Within r2SCAN+rVV10, a short-circuited CoAl(110)/wurtzite ZnO(0001)/CoAl(110) capacitor (8 cation planes thick, CsCl-type CoAl strained to fit the film, single domain, planes counted from the interface that the polarization points away from) (remark: not checked against measurements; an interface reacted) is found to have an out-of-plane polar cation-anion offset in cation plane 1 of 0.80 Å, an out-of-plane polar cation-anion offset in cation plane 2 of 0.66 Å, an out-of-plane polar cation-anion offset in cation plane 3 of 0.66 Å, an out-of-plane polar cation-anion offset in cation plane 4 of 0.65 Å, an out-of-plane polar cation-anion offset in cation plane 5 of 0.65 Å and an out-of-plane polar cation-anion offset in cation plane 6 of 0.65 Å.